DFT results

1. 4H-SiC, complex formed by an As substitutional on Si and a vanadium substitutional on Si, ground-state configuration in each charge state: HSE06 (remark: the pair may not be bound; not checked against measurements) transition level above valence band (+2/+1) 0.57 eV, pressure coefficient of the transition level's height above the valence band (+2/+1) 10 meV/GPa, pressure coefficient of the transition level's depth below the conduction band (+2/+1) -8 meV/GPa